Calculations on the reaction HfH(cyclo[CCHCHCHCH])(NH)Cl* → Hf(cyclo[CCHCHCHCH])(NH)Cl* + H* on Hf/N-terminated HfN(100) with rev-vdW-DF2 yield a Hf-H distance in the transition state (breaking bond) of 3.53 Å, a magnitude of the transition state's imaginary frequency (rigid slab) of 171 cm-1, a net Bader charge on the adsorbate in the transition state of -1.51 e and a zero-point correction to the forward barrier of 0.01 eV. Calculations on an O atom (bonded to 1 In, 1 Ga and 2 Zn; 2.95 Å from the defect) at an O vacancy holding one H (charge -1; as H on metal; the missing O was bonded to 2 In and 1 Ga; nearest metals Ga at 1.6 Å, In at 1.6 Å, In at 2.8 Å, Ga at 3.2 Å and Zn at 3.5 Å) in amorphous In-Ga-Zn oxide (In:Ga:Zn = 2:1:2) with r2SCAN meta-GGA (remark: such values missed their lab check; a learned potential made the glass; it may ionize in a larger cell; metals trap two of the electrons, and in HSE06 such forms are almost never as stable as charge +1) yield a quadrupole coupling C_Q of ¹⁷O of 3.57 MHz and a field-gradient asymmetry η of 0.24. Calculations on the cleavage of the Al–N bond by HF in water for the Al(NH2)2(NH3)-NHAl(NH2)2(NH3) cluster model of AlN (plus 3 explicit H2O, etchant conc. 1 M, route beginning with attachment of the incoming group to the metal) with ωB97M-V/C-PCM//B3LYP-D4 (remark: this method missed its lab check; the change with temperature is unreliable; the metal has fewer neighbors than in many solids, so may react far more easily than its film; the metal may hold too few waters; ωB97M-V's barriers on metals are below measured ones; forms with a further bridge, which can be much lower, were left out) yield a log10 of the Eyring rate per bond in s⁻¹ (80 °C, 1 mol/L of etchant) of 5.1. With PBE0-D3(BJ) on r²SCAN+rVV10 geometries, we obtain for the reaction Si-Si + HCl → Si-Cl + H-Si of one molecule with one Si-Si bond in amorphous Si40O70 cell representing SiOₓ at x = 1.75 (cleaving one typical 2.34 Å bond, attacked Si center with 3 O and 1 Si ligands, leaving Si with 3 O and 1 Si, angles to the bond at the leaving atom 102°, 115° and 120°) (remark: not checked against measurements; the glass is a bond-switching model) an energy of the molecule beside the bond before it reacts (relative to the free gas and the empty glass) of -0.21 eV. Calculations on an O atom (of a hydroxyl; neighbours In at 2.08 Å (which has 6 O), In at 2.13 Å (6 O), Zn at 2.15 Å (5 O); H at 1.005 Å; 1.01 Å from the defect) at interstitial H (charge +1; as a hydroxyl; nearest metals In at 2.5 Å, Ga at 2.5 Å, In at 2.6 Å, In at 2.7 Å and Zn at 2.8 Å) in a-In–Ga–Zn–O with cation ratio In:Ga:Zn = 3:1:2 (1 eV broadening, energies calibrated against the measured ZnO peak) with r²SCAN with half a core hole (remark: such values missed their lab check; a learned potential made the glass) yield an onset of the O K-edge absorption (where the cross-section reaches 0.25 Mb) of 533.12 eV, a centroid of the O K-edge absorption (over 528 to 548 eV) of 540.37 eV, a peak energy of the O K-edge absorption (1st of 3 peaks) of 534.3 eV, a peak energy of the O K-edge absorption (2nd of 3 peaks) of 540.2 eV and a peak energy of the O K-edge absorption (3rd of 3 peaks) of 542.1 eV. Calculations on the band of the S-C stretch of CH2 bonded to C and S (one mode per cell) at the reacting site after the step EtSH → SEt* + H* (EtSH dissociates at a bond to H) on clean Mo(110) surface (lateral cell size 1.1 nm²) with rev-vdW-DF2 (remark: such values missed their lab check in r2SCAN+rVV10; the product may have lower forms) yield a harmonic wavenumber of 580 cm-1. Calculations on an O atom (neighbours Ga at 1.83 Å (which has 4 O), Zn at 1.87 Å (4 O), Zn at 1.91 Å (4 O)) in amorphous Ga-Zn oxide (Ga:Zn = 1:1) (defect-free, quenched sample 3, 1 eV broadening, energy scale calibrated to ZnO's measured peak) with r²SCAN with a full core hole (remark: not checked against measurements; a learned potential made the glass) yield a peak cross-section of the O K-edge absorption (1st of 3 peaks) of 1.18 Mb, a peak cross-section of the O K-edge absorption (2nd of 3 peaks) of 0.62 Mb and a peak cross-section of the O K-edge absorption (3rd of 3 peaks) of 0.41 Mb. Calculations on a-C:H (36% H) containing one added Rh atom (in charge state 0, mean value across supercells) with r2SCAN meta-GGA (remark: not checked against measurements; the glass is a bond-switching model) yield a barrier to migrate 10 Å from its lowest site of 2.51 eV. Calculations on the band of the antisymmetric Si-O stretch of O bonded to two Si (one mode per cell) at the reacting site before the step O-SiMe3* + SiCl4 → O-SiCl3* + SiMe3Cl (earlier: SiMe3(NMe2) binds at O-H and loses NMe2 as HNMe2) on hydroxylated α-cristobalite SiO2(101) (single silanols, 4.9 OH/nm²) (lateral cell size 1.6 nm²) with r²SCAN+rVV10 (remark: such values missed their lab check in r2SCAN+rVV10) yield a harmonic wavenumber of 1085 cm-1 and a harmonic wavenumber with D in place of H of 1085 cm-1. Calculations on an atomic Cl adsorbate on the Si termination of TaSi2(10-12) after preadsorption of N(CH3)2 to a surface density of 3.9 per nm² (simulation cell of 1.53 nm² in the surface plane) with rev-vdW-DF2 yield a shortest bond from adsorbate Cl to surface Si of 2.29 Å and a shortest bond from adsorbate Cl to surface Ta of 2.68 Å. Calculations on the reaction ZrCpCl2* + Al(CH3)2Cl2* → Zr(CH3)CpCl2* + Al(CH3)Cl2* on Al-terminated D023-ZrAl3(110) with r²SCAN+rVV10//rev-vdW-DF2 (remark: the same calculation in rev-vdW-DF2 missed its lab check) yield an activation barrier from the separately adsorbed reactants of 1.70 eV. With optB86b-vdW on r²SCAN geometries, we obtain for dissolved Mg in MoN [Pnma] (rich limits set by the pure elements or spontaneous vacancies, ignoring other compounds) (remark: not checked against measurements; the perfect host can distort, which makes this less sure; this route is in doubt) an equilibrium activation energy of diffusion as an interstitial, from its most stable site (Mo-rich) of 9.85 eV and an equilibrium activation energy of diffusion as an interstitial, from its most stable site (N-rich) of 10.93 eV.